{"compound": "Mg₂AuGa₃", "space_group": "P3m1, No. 156", "method": "r²SCAN", "V/N [Å^3/atom]": 18.6}
{"compound": "CaBi₂Se₄", "space_group": "R3̄m, No. 166", "method": "rev-vdW-DF2", "magnetic moment per atom [μ_B/atom]": 0.00}
{"compound": "Ta3B2", "space_group": "P4/mbm", "method": "the Boltzmann equation for a metal (on r2SCAN's electron-phonon coupling, with PBEsol's spin-orbit correction)", "electron mean free path λ at 300 K (r2SCAN, with any SOC correction) [nm]": 16.9, "phonon-limited electrical resistivity at 300 K [uOhm cm]": 9.81, "ρ(300 K) for 8 nm × 8 nm wire (r2SCAN, SOC-corrected where applicable) [uOhm cm]": 20.5, "electron transport relaxation time τ_tr at 300 K (Drude model, r2SCAN, incl. any SOC correction) [fs]": 23.8, "resistivity anisotropy ρ_max/ρ_min (r2SCAN, with any spin-orbit correction)": 1.77, "minimum over directions of the phonon-limited resistivity ρ at 300 K (r2SCAN, with SOC correction if any) [uOhm cm]": 6.98}
{"compound": "Hf4ZnN2", "space_group": "Cmcm", "method": "r²SCAN", "300 K resistivity of 8-nm-wide square nanowires calculated with the r²SCAN functional [uOhm cm]": 26.5}